DFT results

crystal  symmetry  theory  result
Na2Au2Si  C2/c  r2SCAN meta-GGA  average Bader volume of Na 9.8 Å3; average Bader volume of Au 32.0 Å3; average Bader volume of Si 23.3 Å3
CCTO (CaCu3Ti4O12)  Im-3  r2SCAN meta-GGA  average Bader volume of Ca 10.9 Å3; average Bader volume of Cu 9.5 Å3; average Bader volume of Ti 6.8 Å3; average Bader volume of O 11.3 Å3
AmAl2CeO6  Imm2  r²SCAN+U  average Bader volume of Ce 15.8 Å3; average Bader volume of Al 3.1 Å3; average Bader volume of Am 16.2 Å3; average Bader volume of O 11.4 Å3
Sn4PdIr  P4/mmm  r2SCAN meta-GGA  average Bader volume of Ir 24.2 Å3; average Bader volume of Pd 21.1 Å3; average Bader volume of Sn 21.6 Å3